PBE predicts that a (100)-oriented surface of orthorhombic AsGa₃Sb₂ (space group Imm2) (t_film = 4.3 Å) has a VBM depth below vacuum of 4.97 eV.
Experiment gives Na3Sb (P63/mmc) an ionisation energy of 3.1 eV (film, effective photoemission threshold of photocathode). SCAN predicts that a (0001)-oriented surface of hexagonal trisodium antimonide (space group P6₃/mmc) (t_film = 14.3 Å) has a VBM depth below vacuum of 2.90 eV.
r²SCAN predicts that a (112̄0)-oriented surface of wurtzite boron monophosphide (space group P6₃mc) (t_film = 6.3 Å) has a VBM depth below vacuum of 5.87 eV.
HSEsol gives a (010)-oriented surface of monoclinic C₂GeSi₃ (space group Cc) (t_film = 15.1 Å) a VBM depth below vacuum of 5.27 eV.